| compound | symmetry | system | functional | remark | result |
|---|---|---|---|---|---|
| In3Se2S | Cm | sheet, thickness 1 layer | PET-OMat-S+D3(BJ) (machine-learned potential) | - | cleavage energy 0.31 J/m2 |
| Al3As2Sb | I-4m2 | - | GGA-PBE | - | lattice constant a 4.175 Å; lattice constant c 17.66 Å; density 3.802 g/cm³; mean distance to the nearest neighbour 2.533 Å; shortest distance between two atoms 2.509 Å |
| Cu2H | C2/m | V_H× defect, 36-atom supercell, H-rich conditions | GGA-PBE | - | formation energy -0.29 eV |
| GeBiSbTe4 | R3m | V_Sb× defect, 28-atom supercell, referenced to the pure elements | DFT-LDA | doubtful: it includes the strain energy of another functional's geometry | formation energy 1.63 eV |